DFT results

Compound  Symmetry  Method  Remark  E_mix (ref. CePd2Al8 and CePd2In8, both C2/m) [meV/atom]
CePd2Al7In  Cm  rVV10  doubtful: it includes the strain energy of another functional's geometry  33.05